DFT results

DFT-r2SCAN run on TiSnO₄ (I4̄m2) finished: Ti-projected mean phonon frequency = 302 cm^-1, Sn-projected mean phonon frequency = 217 cm^-1, O-projected mean phonon frequency = 446 cm^-1
DFT-r2SCAN run on Mg₂CdS₃ (Fdd2) finished: Mg-projected mean phonon frequency = 260 cm^-1, Cd-projected mean phonon frequency = 99 cm^-1, S-projected mean phonon frequency = 242 cm^-1
DFT-r2SCAN run on Ag₂Zn(CO₃)₂ (R3̄) finished: Ag-projected mean phonon frequency = 83 cm^-1, Zn-projected mean phonon frequency = 162 cm^-1, C-projected mean phonon frequency = 981 cm^-1, O-projected mean phonon frequency = 493 cm^-1
DFT-r2SCAN run on CuGa₅Se₈ (P4̄2m) finished: Cu-projected mean phonon frequency = 119 cm^-1, Ga-projected mean phonon frequency = 173 cm^-1, Se-projected mean phonon frequency = 153 cm^-1
r2SCAN+rVV10 run on CaY₂Te₄ (Imma) finished: Ca-projected mean phonon frequency = 162 cm^-1, Y-projected mean phonon frequency = 131 cm^-1, Te-projected mean phonon frequency = 98 cm^-1
r2SCAN+U run on ordered In₀.₅Al₀.₅CrO₃ (R3) finished: In-projected mean phonon frequency = 180 cm^-1, Al-projected mean phonon frequency = 395 cm^-1, Cr-projected mean phonon frequency = 322 cm^-1, O-projected mean phonon frequency = 488 cm^-1
r2SCAN+rVV10 run on ordered Cs₁.₅Rb₀.₅KBi (P3m1) finished: Cs-projected mean phonon frequency = 47 cm^-1, Rb-projected mean phonon frequency = 53 cm^-1, K-projected mean phonon frequency = 90 cm^-1, Bi-projected mean phonon frequency = 48 cm^-1
r2SCAN+U run on dipotassium nickel tetrafluoride (I4/mmm) finished: K-projected mean phonon frequency = 135 cm^-1, Ni-projected mean phonon frequency = 243 cm^-1, F-projected mean phonon frequency = 254 cm^-1